Crystal  Symmetry  Case  Functional  Remark  Result
Ti3GeN4O2  P1  -  PBEsol  -  orientationally averaged electronic relative permittivity εr,∞ 5.504; mean long-wavelength refractive index 2.346
BiCaSrI  R3m  -  PET-OMAD-S (machine-learned potential)  without LO-TO splitting  highest-frequency Γ mode without LO–TO splitting 162 cm^-1
RhSr2  Fm-3m  -  PET-OMat-S (machine-learned potential)  -  E_f -0.12 eV atom⁻¹
TaPt  Cmcm  -1.5% biaxial strain in the (010) plane  BEEF-vdW  -  density of electronic states g(E) within roughly 0.2 eV on either side of the Fermi level 1.007 states/eV per atom; ⟨vF⟩ 3.650 10⁵ m/s; strain-induced change in total energy 8.187 meV per atom; average of the two in-plane principal stresses (tension taken as positive) -5.079 GPa